[r²SCAN] MnTi2O6 (P2_1/c), neutral vacant O site (VO): M_tot(with vacancy) − M_tot(pristine) = 0.00 Bohr magnetons
[r2SCAN+U] LiVO3 (C2/c), neutral O vacancy: M_tot(with vacancy) − M_tot(pristine) = 2 Bohr magnetons
[r2SCANh] MnHfO3 (R3c), neutral vacant O site (VO): M_tot(with vacancy) − M_tot(pristine) = 0.00 Bohr magnetons
[r2SCAN+rVV10] Ca6Bi2S9 (Cmcm), neutral S vacancy: M_tot(with vacancy) − M_tot(pristine) = 0.00 Bohr magnetons
[r²SCAN] palladium(II) selenide (P4_2/m), neutral vacant Se site (VSe): M_tot(with vacancy) − M_tot(pristine) = 0.00 Bohr magnetons
[r2SCAN+rVV10] HgZnIn4Se8 (F-43m), neutral vacant In site (VIn): M_tot(with vacancy) − M_tot(pristine) = 1 Bohr magnetons
[r²SCAN] α-LiAlO2 (R-3m), neutral Al vacancy: M_tot(with vacancy) − M_tot(pristine) = 3 Bohr magnetons
[r2SCANh] Ca15Ge8SiO32 (P1), neutral vacant Ge site (VGe): M_tot(with vacancy) − M_tot(pristine) = 0.00 Bohr magnetons